DFT results

When the reaction O-H* + Ta(NMe2)5 → O-Ta(NMe2)4* + HNMe2 (first ligand exchange) on a-SiO<sub>2</sub> (4.1 OH/nm²) (slab area 1.45 nm² per cell) is calculated with r²SCAN+rVV10 (remark: one patch of a glass that a learned potential made; charges from the smooth valence density), the net Bader charge of the reacting O at the TS is -1.52 e, the net Bader charge of the reacting H at the TS is 0.61 e, the net Bader charge of the reacting Ta at the TS is 2.57 e and the net Bader charge of the reacting N at the TS is -1.27 e.